Computed values

When gaseous Al2(C6H14NO)2(Me)4 (C6H14NO has SMILES CNCC(C)(C)C[O-]) (from the crystal with space group P21/c, 2 formula units per primitive cell) is calculated with rev-vdW-DF2, the dipole moment is 0.00 D, the mean Al-O bond length is 1.916 Å, the mean Al-C bond length is 2.003 Å and the mean Al-N bond length is 2.227 Å.
When gaseous Ru(cyclo[CHCHCHCHN])(OSi(OH)3) is calculated with ωB97X-D3(BJ), the dipole moment is 0.41 D.
When an isolated pair of neutral N and In atoms (lowest electronic state found, positive if the In end is positive) is calculated with scalar-relativistic r²SCAN, the dipole moment (1 Å apart) is 0.35 D, the dipole moment (1.1 Å apart) is 1.15 D, the dipole moment (1.2 Å apart) is 1.92 D, the dipole moment (1.3 Å apart) is 2.62 D, the dipole moment (1.4 Å apart) is 3.22 D and the dipole moment (1.5 Å apart) is 3.72 D.
When gaseous [Ca(NH2)2]2 is calculated with PBE0-D3(BJ), the dipole moment is 8.36 D, the HOMO energy is -4.55 eV, the theoretical HOMO-LUMO gap is 3.20 eV, the zero-point energy is 255.4 kJ/mol, the standard entropy at 298 K is 429 J/(mol K) and the harmonic wavenumber of the strongest infrared band is 561 cm-1.